BEEF-vdW gives the W_Ti defect in ScTiNi4Al2 in P4/mmm, #123 (1/4 substitution) an electronic density of states near the Fermi level (within about 0.4 eV) of 0.701 states/eV per atom. DFT (LDA) gives YTa7Se4 in Amm2, #38 (middle dopant pair) (remark: doubtful: it includes the strain energy of another functional's geometry) an E(pair) − E(isolated defects) of 0.090 eV. DFT (LDA) predicts that HfGe2(0001) surface in P6_222, #180 (11.6 Å thin film) has a vacuum work function of 4.1 eV. PET-OMAD-S (machine-learned potential) gives SrPt2As2(010) surface in P2_1/c, #14 (4.5 Å thin film) a surface formation energy of 0.6 J/m^2. hybrid DFT (HSE06) gives the neutral Te_i defect in Ag2Te3Mo3O16 in C2, #5 (24-site supercell) a theoretical occupied-unoccupied gap of 1.036 eV and a total spin magnetic moment of the cell of 4 μ_B. SG4 gives La substituting for Sc in rock-salt ScSe in Fm-3m (1 in 16) an electronic density of states near the Fermi level (within about 0.4 eV) of 0.615 states/eV per atom. DFT (r2SCAN) gives ZnAl4As4Se in R3m an electron band mass of 0.34 m0. hybrid DFT (HSE06) gives the Br_Ru defect in Ba2LaRuO6 in P-1, #2 (1/4 substitution) (remark: not the ground state) a theoretical largest spacing between adjacent energy levels near the Fermi level of 1.444 eV, a theoretical occupied-unoccupied gap of 1.444 eV, a total spin magnetic moment of the cell of 9 μ_B and a largest atomic spin magnetic moment of 1.903 μ_B. vdW-DF-C09 gives Ga substituting for Hg in CdHg2S3 in C2 (1 in 8) (remark: doubtful: it includes the strain energy of another functional's geometry) a substitution energy E_sub of -0.6 eV. DFT (r2SCAN) predicts that Sn2Si5C in Pm, #6 has a lattice parameter a of 6.617 Å, a b lattice parameter of 3.852 Å and a c-axis length of 6.826 Å. DFT (PBEsol) gives Ti4SnTe8 in F-43m, #216 a magnetization M of 0.2 Bohr magnetons per atom. DFT (PBEsol) gives the Zn_Pd defect (15-fold site) in V3Pd4 in Cmmm, #65 (1/16 substitution) an electronic density of states near the Fermi level (within about 0.4 eV) of 0.815 states/eV per atom. rev-vdW-DF2 gives an ultrathin sheet of Pt3SeS5 in Cm, #8 (2-layer slab) (remark: doubtful) a VBM depth below vacuum of 5.5 eV. DFT (r2SCAN) gives Ti substituting for Ag in AgAlS2 in P3m1 (1 in 9) a theoretical largest spacing between adjacent energy levels near the Fermi level of 1.536 eV and a theoretical occupied-unoccupied gap of 0.312 eV. Experimentally, undoped AgAlS2 (chalcopyrite, I-42d) has a band gap of 3.13 eV. v2-sregTM gives a (10-10) film of Sr5Mg (about 12 Å thick ({11-20} on the underlying hexagonal axes), with Ba for the outermost Sr) a vacuum work function of 2.5 eV. DFT (r2SCAN) predicts that the Ti_Nb defect in NbW5Mo2 in I4/mmm, #139 (1/4 substitution) has a lattice parameter a of 6.345 Å, a c-axis length of 6.347 Å, an average nearest-neighbor distance at the 8-coordinate dopant site of 2.742 Å and a ΔV/V (per-atom volumes) of -0.469 %. r2SCAN+SOC predicts that orthorhombic PdSn (remark: doubtful: it includes the strain energy of another functional's geometry) has a formation energy per atom of -0.5 eV atom⁻¹. DFT (PBEsol) gives Y4Cu4O4Se3S in I4mm, #107 a B_0 of 94 GPa. DFT (PBEsol) predicts that the Ca_Ba defect in Ba2Au4Ga3Sb in C222, #21 (1/6 substitution) has an electronic density of states near the Fermi level (within about 0.4 eV) of 0.476 states/eV per atom. optB88-vdW predicts that Fe5CoPt4 in Pmmm, #47 (remark: doubtful: it includes the strain energy of another functional's geometry) has a formation energy per atom of -0.1 eV atom⁻¹. hybrid DFT (HSE06) gives Ta7NbN8 in P-6m2, #187 an electronic density of states near the Fermi level (within about 0.4 eV) of 0.118 states/eV per atom and an E_mix (ref. NbN and TaN, both P63/mmc) of -2.579 meV atom⁻¹. DFT (PBEsol) predicts that the Ga_In defect in Sr2Pt4Zn3In in P-4m2, #115 (1/4 substitution) has a substitution energy E_sub of -0.5 eV. hybrid DFT (HSE06) gives the (100) surface of HfO2 in Pbcn (9.8 Å film) an electron affinity of 2.9 eV. In the lab, HfO2 (phase not stated) shows an electron affinity of 2.5 eV. SCAN+rVV10 predicts that a neutral Y-on-In antisite (site 3 of 3) in Y2Sc3In3N8 in P-4m2 (32-atom cell, from the pure elements) (remark: doubtful: it includes the strain energy of another functional's geometry) has a defect formation enthalpy ΔH_f of -4.3 eV. MACE-MPA-0 (machine-learned potential) predicts that Mo2SiGe3(010) surface in Cm, #8 (4.9 Å thin film) has a surface formation energy of 1.8 J/m^2. hybrid DFT (HSE06) predicts that FePt2(110) surface in I4/mmm, #139 (9.6 Å thin film) has a theoretical band gap of 0.0 eV. GW (G0W0 from r2SCAN) gives Cl substituting for F in HfVF6 in Fm-3m (4.17% Cl) a theoretical largest spacing between adjacent energy levels near the Fermi level of 4.846 eV and a theoretical occupied-unoccupied gap of 4.846 eV. r2SCAN+D4 predicts that As substituting for Se (next to 4 Zn) in MgZn2SSe2 in Imm2 (1 in 10) has a total spin magnetic moment of the cell of 1 μ_B and a largest atomic spin magnetic moment of 0.277 μ_B. PBEsol+DMFT predicts that Fe8Pt(100) surface in I4/mmm, #139 (12.8 Å thin film) has a long-time d-shell moment in the paramagnet (maximum over sites) of 2.721 μ_B and a max. instantaneous d moment of 2.883 μ_B. DFT (r2SCAN) gives a neutral Ga vacancy (site 1 of 2) in In2GaN3 in R3 (24-atom cell, from the pure elements) a defect formation enthalpy ΔH_f of 7.3 eV. hybrid DFT (HSE06) predicts that Ti substituting for V (site 2 of 3) in V5Al in C2/m (1 in 20) has a substitution energy E_sub of 0.2 eV. DFT (r2SCAN) predicts that the neutral V_Sn defect (4-fold site) in Sr2Cu4GaSn3 in P-4m2, #115 (pure-element reservoirs, 30-atom supercell) (remark: doubtful) has a defect formation enthalpy ΔH_f of 1.7 eV.